Computed values

When the C impurity in Al40Ga8N48 strained by −1% is calculated with HSE (32% exact exchange) with Kumagai-Oba charge correction, the (+/−) depth is 1.53 eV and the optical ionisation energy is 3.15 eV. We ran HSE (32% exact exchange) with Kumagai-Oba charge correction on the Si impurity in Al43Ga5N48 strained by +1.5% and found that its (+/−) depth is -0.0190 eV, its correlation energy U is 0.148 eV and its optical ionisation energy is 1.53 eV. When Se-doped Al39Ga4In5N48 is calculated with VASP (PBEsol, Makov-Payne), the (+/−) depth is -0.188 eV and the optical ionisation energy is 0.588 eV. We ran VASP (PBEsol, Makov-Payne) on C-doped Al16Ga32N48 and found that its (+/−) depth is -0.457 eV, its correlation energy U is 0.990 eV and its optical ionisation energy is 0.569 eV. When the Sn impurity in Al32Ga14B2N48 strained by +1% is calculated with VASP (PBEsol, Makov-Payne), the (+/−) depth is -0.229 eV, the correlation energy U is 0.564 eV and the optical ionisation energy is 0.713 eV. We ran VASP (PBEsol, Makov-Payne) on Sn-doped Al28Ga18In2N48 and found that its (+/−) depth is -0.250 eV, its correlation energy U is 0.584 eV and its optical ionisation energy is 0.951 eV. When O-doped Al48N48 is calculated with VASP (PBEsol, Makov-Payne), the (+/−) depth is 0.0798 eV and the correlation energy U is -0.0428 eV. We ran our DFT code (r²SCAN, Freysoldt) on Sn in Al36Ga6In6N48 and found that its (+/−) depth is -0.0115 eV, its correlation energy U is 0.105 eV and its optical ionisation energy is 1.21 eV. We ran our DFT code (r²SCAN, Freysoldt) on Ge in Al45Ga1B2N48 and found that its (+/−) depth is 0.297 eV, its correlation energy U is -0.244 eV and its optical ionisation energy is 2.02 eV. We ran our DFT code (r²SCAN, Freysoldt) on Ge-doped Al18Ga28In2N48 and found that its (+/−) depth is -0.654 eV, its correlation energy U is 1.38 eV and its optical ionisation energy is 1.03 eV. When the Si impurity in Al36Ga10B2N48 strained by −1% is calculated with HSE (32% exact exchange) with Kumagai-Oba charge correction, the (+/−) depth is 0.166 eV and the optical ionisation energy is 2.01 eV.